With PBEsol, we obtain for trigonal Sc₃Ir₂Co in P3̄m1 a density of states within about 0.4 eV of the Fermi level of 0.360 states/eV per atom and a largest spin moment on one atom of 0.465 μB.

Calculations on substitutional Pd on the Pt site (site 2 of 2) in orthorhombic Pt₂Al in Pnma (12.5% Pd doping) with PBEsol yield a density of states within about 0.4 eV of the Fermi level of 0.360 states/eV per atom.

With LAK, we obtain for substitutional Nb on the Ti site in delta′-Ti₂N (12.5% Nb doping) (remark: doubtful: the cell isn't fully relaxed) a density of states within about 0.4 eV of the Fermi level of 0.525 states/eV per atom.

Calculations on infinite-layer CaCuO₂ with LDA+U yield a density of states within about 0.4 eV of the Fermi level of 0.181 states/eV per atom.

With PBEsol, we obtain for tetragonal Pd₅Ag₂Te in I4mm a density of states within about 0.4 eV of the Fermi level of 0.482 states/eV per atom.

With rVV10, we obtain for substitutional Te on the Zr site in monoclinic ZrSe₃ in P2₁/m (substituted fraction x = 1/8) a density of states within about 0.4 eV of the Fermi level of 0.154 states/eV per atom.

Calculations on a neutral Se-on-Pd antisite in Ba4PdSeI2 in P2/m (32-atom cell) with r2SCAN+SOC yield a density of states within about 0.4 eV of the Fermi level of 0.655 states/eV per atom.

With r2SCAN, we obtain for substitutional Te on the Br site (next to 3 Mn) in rhombohedral MnFeBr₄ in R3̄m (substituted fraction x = 1/16) (remark: doubtful: the cells may be in different spin or electronic states, so their differences needn't come from the stated change) a density of states within about 0.4 eV of the Fermi level of 0.362 states/eV per atom and a spin polarisation near the Fermi level of -36.01 %.

With HSE06+D3(BJ), we obtain for substitutional Sb on the Ge site in triclinic PdGeSe₄ in P1̄ (substituted fraction x = 1/6) a density of states within about 0.4 eV of the Fermi level of 0.209 states/eV per atom.

With PBEsol, we obtain for Co substituting for Ti in rock-salt TiC in Fm-3m (1 in 16) a density of states within about 0.4 eV of the Fermi level of 0.254 states/eV per atom.

Calculations on substitutional Cu on the Pt site in tetragonal SrPtAl₆ in P4/mmm (substituted fraction x = 1/4) with HSE06 yield a density of states within about 0.4 eV of the Fermi level of 0.237 states/eV per atom.

Calculations on substitutional vanadium on the Ti site in hexagonal TiTaAlC in P6̄m2 (substituted fraction x = 1/8) with v2-sregTM yield a density of states within about 0.4 eV of the Fermi level of 0.352 states/eV per atom.

With r2SCAN, we obtain for substitutional Mn on the Cu site (5-fold site) in orthorhombic Sr₂AgCu₃P₄ in C222 (substituted fraction x = 1/9) a density of states within about 0.4 eV of the Fermi level of 0.316 states/eV per atom.

Calculations on tetragonal La₂CoCuC in P4/mmm with r2SCAN yield a density of states within about 0.4 eV of the Fermi level of 0.554 states/eV per atom.

Calculations on tetragonal Ti₅GaSb₂ in I4/mcm with BEEF-vdW yield a density of states within about 0.4 eV of the Fermi level of 0.935 states/eV per atom.

With r2SCAN, we obtain for substitutional P on the O site in CuAl₂O₄ spinel (substituted fraction x = 1/16) a density of states within about 0.4 eV of the Fermi level of 0.178 states/eV per atom, a spin polarisation near the Fermi level of -61.61 %, a net spin moment of the cell of 1.008 μB and a largest spin moment on one atom of 0.463 μB.

With r2SCAN-L, we obtain for monoclinic Ta₅W₅Mo₂ in C2/m a density of states within about 0.4 eV of the Fermi level of 0.599 states/eV per atom.

With HSE06, we obtain for tetragonal SrRh₂P₂ in I4/mmm a density of states within about 0.4 eV of the Fermi level of 0.453 states/eV per atom.

With PBEsol, we obtain for cubic Y₄FeGa₁₂ in Im3̄m (remark: doubtful) a density of states within about 0.4 eV of the Fermi level of 0.379 states/eV per atom and a spin polarisation near the Fermi level of -24.12 %.

With r2SCAN+SOC, we obtain for Ta substituting for Zr (16-fold site) in ZrCuAl2 in C2/m (1 in 9) a density of states within about 0.4 eV of the Fermi level of 0.276 states/eV per atom.

Calculations on hexagonal Ta₂WMoSe₈ in P6̄m2 with rMS-RPBEl yield a density of states within about 0.4 eV of the Fermi level of 0.362 states/eV per atom.

With r2SCAN+SOC, we obtain for substitutional Ga on the Zn site (next to 10 Zn) in triclinic MgHfZn₁₁ in P1̄ (substituted fraction x = 1/22) a density of states within about 0.4 eV of the Fermi level of 0.220 states/eV per atom.

With r2SCAN, we obtain for substitutional Ga on the Pt site (site 2 of 2) in monoclinic Pt₃Ni₅ in C2/m (substituted fraction x = 1/9) a density of states within about 0.4 eV of the Fermi level of 0.985 states/eV per atom, a spin polarisation near the Fermi level of -60.95 %, a net spin moment of the cell of 13.32 μB and a largest spin moment on one atom of 0.884 μB.

With r2SCAN, we obtain for substitutional Cd on the Al site in C15 ScAl₂ in Fd3̄m (substituted fraction x = 1/16) a density of states within about 0.4 eV of the Fermi level of 0.544 states/eV per atom.

With HLE17, we obtain for substitutional As on the Ti site in B2 TiRu (substituted fraction x = 1/16) (remark: doubtful: the average over energy may be far from the value at the Fermi level itself, and can even change the other way) a density of states within about 0.4 eV of the Fermi level of 0.558 states/eV per atom.

With HSE06, we obtain for a neutral Sn vacancy (next to 4 Si) in monoclinic SnSi₄C in Cm (36 atoms/cell) a density of states within about 0.4 eV of the Fermi level of 0.181 states/eV per atom.

With r2SCAN+SOC, we obtain for Pd5BiAs in P4/mmm a density of states within about 0.4 eV of the Fermi level of 0.498 states/eV per atom.

Calculations on orthorhombic Au₃Cu₁₃ in Amm2 with HSE06 yield a density of states within about 0.4 eV of the Fermi level of 0.226 states/eV per atom.

With BEEF-vdW, we obtain for a neutral Cu-on-Fe antisite in tetragonal Fe₂Ni₉Cu in P4/mmm (48 atoms/cell) a density of states within about 0.4 eV of the Fermi level of 0.938 states/eV per atom, a spin polarisation near the Fermi level of -57.03 %, a net spin moment of the cell of 39.89 μB and a largest spin moment on one atom of 2.794 μB.

Calculations on monoclinic Ca₂Ag₂Al₃Ga₃ in C2 with r2SCAN yield a density of states within about 0.4 eV of the Fermi level of 0.308 states/eV per atom.

With r2SCAN, we obtain for monoclinic Ca₃Ga₄Al₂ in C2/m a density of states within about 0.4 eV of the Fermi level of 0.358 states/eV per atom.

With r2SCAN, we obtain for substitutional Al on the Li site in cubic perovskite LiEuH₃ (substituted fraction x = 1/7) a density of states within about 0.4 eV of the Fermi level of 0.132 states/eV per atom, a spin polarisation near the Fermi level of 87.67 %, a net spin moment of the cell of 50.98 μB and a largest spin moment on one atom of 6.921 μB.